DFT results

compound & symmetry & case & functional & remark & result & experimental value \\
\hline
GeSi9 & Cm & - & PBEsol & - & E$_{f}$ 0.00 eV per atom & - \\
CsTlClI(110) & P4mm, no. 99 & 14.1 Å thick film & PBE & - & VBM depth below vacuum 5.04 eV & - \\
ScInN$_{2}$ & - & (110)-oriented film, roughly 9 Å in thickness, corresponding to a {100} face of the cubic parent & LDA & - & VBM depth below vacuum 4.16 eV & - \\
MgTaNbO$_{6}$ & P-42$_{1}$m, no. 113 & neutral antisite magnesium on the tantalum sublattice, supercell of 36 atoms & PBEsol & doubtful: the moment doesn't fit the electron count, so bands are partly filled on this k-mesh & total magnetization of the cell 1.865 μB; largest on-site spin moment 0.350 μB & - \\
Nb$_{4}$Ta$_{2}$C$_{3}$(110) & C2/m, no. 12 & 9.2 Å thick film & PBE & - & mean nearest-neighbour (NN) spacing 2.135 Å; slab thickness between the outermost nuclei 8.377 Å; shortest interatomic contact 2.050 Å & - \\
vacancy-ordered double perovskite Cs$_{2}$SnCl$_{6}$(111) & - & 6.0 Å thick film & LDA & - & computed electronic band gap 2.80 eV & bulk Cs2SnCl6 (vacancy-ordered double perovskite, Fm-3m): band gap = 3.9 eV \\
ScCu$_{2}$N$_{2}$I(11-20) & P-6m2, no. 187 & 4.8 Å thick film & PBEsol & - & electron work function 4.65 eV & - \\
GeSe$_{2}$(110) & I-42d, no. 122 & 10.7 Å thick film & LDA & doubtful: it includes the strain energy of another functional's geometry & E$_{surf}$ 0.64 J m-2 & - \\